Calculated properties

[LDA] t-Hf0.75Zr0.25O2:La (P42/nmc) with 6.25% La on the cation sublattice and 1.56% charge-compensating V_O on the O sublattice, fully relaxed, single Hf23Zr7La2O63 SQS (remark: the same calculation in r2SCAN+rVV10 missed its lab check; the tetragonal cell is distorted, and is tetragonal only on average): energy relative to the polar orthorhombic Pca2_1 phase = 20.1 meV per formula unit
[GGA-PBEsol] t-HfO2:Tm (P42/nmc) with 12.5% Tm on the cation sublattice and 3.12% charge-compensating V_O on the O sublattice, fully relaxed, single Hf28Tm4O62 SQS (remark: the same calculation in r2SCAN+rVV10 missed its lab check; the tetragonal cell is distorted, and is tetragonal only on average): energy relative to the polar orthorhombic Pca2_1 phase = -10.1 meV per formula unit
[r²SCAN] monoclinic (P21/c) Hf0.5Zr0.5O2 with Y on 3.12% of cation sites and F on 1.56% of anion sites, fully relaxed, single Zr16Hf15YO63F SQS (remark: not checked against measurements): energy relative to the polar orthorhombic Pca2_1 phase = -52.3 meV per formula unit
[r2SCAN+rVV10] P42/nmc tetragonal Hf0.5Zr0.5O2 containing 3.12% barium and 6.25% tantalum on the metal sites, fully relaxed, single Zr15Hf14Ta2BaO64 SQS (remark: this method missed its lab check; the tetragonal cell is distorted, and is tetragonal only on average): energy relative to the polar orthorhombic Pca2_1 phase = 34.9 meV per formula unit